DFT results

TASK run on an O vacancy near the interface of SiO2 on Si0.75Ge0.25(001) strained to Si, 5.6 Å into the amorphous SiO2 from interface 2, at a site bonded to 2 Si (remark: one site in one model; shallow levels aren't counted) finished: stable charge across the gap of Si0.75Ge0.25 = 0.00 e
r²SCAN run on Si dangling bond (backed by one Ge, one O and one Si) with B in place of the Si near the interface of HfO2/SiO2 on Si0.75Ge0.25(001) strained to Si, 0.6 Å into the Si0.75Ge0.25 from interface 1, the upper (001) face of Si0.75Ge0.25 against SiO2 (remark: one site in one model; shallow levels aren't counted) finished: stable charge across the gap of Si0.75Ge0.25 = 0.00 e